Relaxed structures from a DFT study of the reaction H2O2* + Cl* → OOH* + HCl* on Mo(110) precovered with 8.9 Cl per nm²

They can include metastable forms and reference structures, such as a clean host or a free molecule. Learned potentials proposed many of the starting structures, and made any amorphous part.

A slab (Cl10Mo64), relaxed in rev-vdW-DF2 with the first 32 atoms held:
74
Lattice="10.9074 0 0 -3.6358 10.2836 0 0 0 25" pbc="T T F"
Mo 0 0 6
Mo 2.727 0 6
Mo 5.454 0 6
Mo 8.181 0 6
Mo -0.909 2.571 6
Mo 1.818 2.571 6
Mo 4.545 2.571 6
Mo 7.272 2.571 6
Mo -1.818 5.142 6
Mo 0.909 5.142 6
Mo 3.636 5.142 6
Mo 6.363 5.142 6
Mo -2.727 7.713 6
Mo 0 7.713 6
Mo 2.727 7.713 6
Mo 5.454 7.713 6
Mo 0.909 1.285 8.226
Mo 3.636 1.285 8.226
Mo 6.363 1.285 8.226
Mo 9.089 1.285 8.226
Mo 0 3.856 8.226
Mo 2.727 3.856 8.226
Mo 5.454 3.856 8.226
Mo 8.181 3.856 8.226
Mo -0.909 6.427 8.226
Mo 1.818 6.427 8.226
Mo 4.545 6.427 8.226
Mo 7.272 6.427 8.226
Mo -1.818 8.998 8.226
Mo 0.909 8.998 8.226
Mo 3.636 8.998 8.226
Mo 6.363 8.998 8.226
Mo 0.005 0.002 10.425
Mo 1.815 2.573 10.441
Mo 4.554 2.574 10.41
Mo 3.635 5.136 10.425
Mo 6.374 5.156 10.398
Mo 5.455 7.712 10.427
Mo 8.171 7.696 10.398
Mo -0.909 10.273 10.41
Mo 7.264 2.562 10.462
Mo 9.994 2.572 10.535
Mo -1.816 5.14 10.452
Mo 0.905 5.146 10.535
Mo 0.007 7.723 10.462
Mo 1.819 10.283 10.501
Mo 8.161 0.01 10.552
Mo 2.713 7.727 10.553
Mo 3.639 1.283 12.52
Mo 5.468 3.861 12.518
Mo 7.272 6.426 12.516
Mo -1.817 8.983 12.518
Mo 9.108 1.273 12.647
Mo 1.836 6.413 12.646
Mo 4.59 6.351 12.647
Mo 3.677 8.968 12.646
Mo 6.449 8.982 12.647
Mo 0.917 1.291 12.666
Mo 2.723 3.848 12.664
Mo -0.014 3.865 12.658
Mo 8.095 3.876 12.673
Mo -0.955 6.502 12.673
Mo 6.304 1.321 12.838
Mo 0.857 9.043 12.838
Cl 4.776 2.547 14.543
Cl -1.418 4.86 14.542
Cl 5.15 7.926 14.528
Cl -0.813 10.072 14.543
Cl 10.421 0.304 14.576
Cl 7.9 2.214 14.607
Cl 1.272 2.955 14.605
Cl 3.189 5.497 14.575
Cl 0.548 7.239 14.605
Cl 2.484 9.813 14.651
